Calculations on an O atom (bonded to 2 In and 1 Ga; 3.45 Å from the defect) at interstitial H (charge -1; as H on metal; nearest metals Zn at 1.8 Å, In at 1.9 Å, Zn at 2.7 Å, Ga at 2.7 Å and In at 2.8 Å) in low-density a-InGaZnO4 model with ρ = 5.24 g·cm⁻³ with LAK on r2SCAN geometries (remark: such values missed their lab check; a learned potential made the glass; usually not the lowest form at this charge; includes a lasting rearrangement of the glass) yield a nuclear quadrupole coupling constant C_Q of ¹⁷O of 5.11 MHz.